Calculated properties

We ran HSEsol on a (001)-oriented orthorhombic La3PSe2 surface [Immm, No. 71] (19.2 Å thick film) and found that its vacuum work function is 2.44 eV.

When a neutral bismuth-on-zirconium antisite defect (BiZr) in cubic ZrBi [P2_13, No. 198] (32 atoms/cell) is calculated with r²SCAN (remark: doubtful: the result may have an error that comes from the set-up or the analysis), the average outward displacement of the defect's nearest neighbors is 0.083 Å.